First-principles data

| compound | space group | system | method | remark | result |
|---|---|---|---|---|---|
| O3SnTa | C2, monoclinic | C_O defect, site 4c at 0.14 0.03 0.33 | r²SCAN with HSE06 band edges | - | ε(2+/+) − E_v 0.06 eV; E_c − ε(2+/+) 0.00 eV; ε(+/0) − E_v 0.06 eV; E_c − ε(+/0) 0.00 eV |
| 2H-tungsten disulphide | P6_3/mmc, hexagonal | Cu_i defect | HSE06 hybrid DFT | - | ε(+/0) − E_v 1.51 eV; E_c − ε(+/0) 0.08 eV |
| (123)-oriented In11Sr3 surface | Immm, orthorhombic | In termination above In and 2 In | r2SCAN meta-GGA | - | work function Φ 3.77 eV |
| calcium tin oxide (CaSnO3) | Imma, orthorhombic | (110) slab, a half-occupied layer of CaO termination above O | r2SCAN meta-GGA | - | change in distance of the outermost Ca atoms from the slab midplane on relaxation 0.06 Å; change in distance of the outermost O atoms from the slab midplane on relaxation -0.19 Å |
| sodium ditellurite (Na2Te2O5) | C2/c, monoclinic | Na_Te defect, site 8f at 0.06 0.5 0.18, in the growth that favours it most | r²SCAN with HSE06 band edges | further charges may be stable | defect formation energy ΔH_D,q (q = +1, E_F = E_V) 1.28 eV; defect formation energy ΔH_D,q (q = -1, E_F = E_V) 3.91 eV; defect formation energy ΔH_D,q (q = -2, E_F = E_V) 5.69 eV; defect formation energy ΔH_D,q (q = -3, E_F = E_V) 8.70 eV |
| MgHg2S3 | Imm2 | Mg vacancy, in the growth that favours it most | r²SCAN+rVV10 with HSE06 band edges | - | ΔH_f (E_F = E_VBM + E_g/2) 1.68 eV |
| (110)-oriented scheelite-type zirconium orthogermanate surface | - | O termination above O and ZrGe, from the bulk band edges | r2SCAN meta-GGA | - | ionization potential 7.81 eV |
| 4H-SiC | P63mc | Ge on C's site, site 2b at 1/3 2/3 0.44 | r²SCAN with HSE06 band edges | further charges may be stable | ε(+/0) − E_v 0.66 eV; E_c − ε(+/0) 2.49 eV |